Task: estimate the GGA-PBEsol result for Hf4Pt4TlInSb2 (I-4).
Answer: volume 21.0 Å³/atom

Task: estimate the MACE-MPA-0 (machine-learned potential) result for SrEuPd$_2$As$_2$ (No. 44).
Answer: volume 23.2 Å³/atom